## CdMn3Se4 in No. 156
GGA-PBE results
magnetization M: 1.88 Bohr magnetons per atom